Within PET-OMat-S (machine-learned potential), AlPdAu6 (I4/mmm) is found to have an elastic stiffness coefficient c44 of 16.65 GPa, a ν_VRH of 0.443, a polycrystalline P-wave velocity of 3.108 km s⁻¹, a transverse sound velocity v_t of the polycrystalline aggregate of 0.993 km s⁻¹ and a Debye characteristic temperature from elastic data of 130.6 K.
Within PET-OMAD-S (machine-learned potential), CaRhSiN (P4/nmm) is found to have an elastic stiffness coefficient c44 of 63.81 GPa, a ν_VRH of 0.277, a polycrystalline P-wave velocity of 6.372 km s⁻¹, a transverse sound velocity v_t of the polycrystalline aggregate of 3.537 km s⁻¹ and a Debye characteristic temperature from elastic data of 472.1 K.
Within PBEsol, InGa2B2P5 (R3m) is found to have an elastic stiffness coefficient c44 of 51.21 GPa, a ν_VRH of 0.263, a theoretical Vickers hardness (H_v, empirical model) of 8.013 GPa, a polycrystalline P-wave velocity of 6.346 km s⁻¹, a transverse sound velocity v_t of the polycrystalline aggregate of 3.598 km s⁻¹ and a Debye characteristic temperature from elastic data of 459.2 K.
ordered Mg0.5Zn0.5Y (Fm-3m) was studied in HSE06, where its elastic stiffness coefficient c44 equals 46.10 GPa, its ν_VRH equals 0.273, its polycrystalline P-wave velocity equals 4.425 km s⁻¹, its transverse sound velocity v_t of the polycrystalline aggregate equals 2.474 km s⁻¹ and its Debye characteristic temperature from elastic data equals 279.6 K.
Within SevenNet-0 (machine-learned potential), YSc3Pd4 (P4/mmm) is found to have an elastic stiffness coefficient c44 of 16.51 GPa, a ν_VRH of 0.438, a polycrystalline P-wave velocity of 4.157 km s⁻¹, a transverse sound velocity v_t of the polycrystalline aggregate of 1.384 km s⁻¹ and a Debye characteristic temperature from elastic data of 174.9 K.
KAlSbH (R3m) was studied in PET-OMat-S (machine-learned potential), where its elastic stiffness coefficient c44 equals 6.56 GPa, its ν_VRH equals 0.282, its polycrystalline P-wave velocity equals 3.732 km s⁻¹, its transverse sound velocity v_t of the polycrystalline aggregate equals 2.055 km s⁻¹ and its Debye characteristic temperature from elastic data equals 228.1 K.
Ti2ZrNi (P4/mmm) was studied in PET-OMat-S (machine-learned potential), where its elastic stiffness coefficient c44 equals 61.71 GPa, its ν_VRH equals 0.324, its polycrystalline P-wave velocity equals 5.390 km s⁻¹, its transverse sound velocity v_t of the polycrystalline aggregate equals 2.750 km s⁻¹ and its Debye characteristic temperature from elastic data equals 359.0 K.
Within PBEsol, TaIrSn (F-43m) is found to have an elastic stiffness coefficient c44 of 86.64 GPa, a ν_VRH of 0.323, a polycrystalline P-wave velocity of 4.688 km s⁻¹, a transverse sound velocity v_t of the polycrystalline aggregate of 2.399 km s⁻¹ and a Debye characteristic temperature from elastic data of 297.2 K.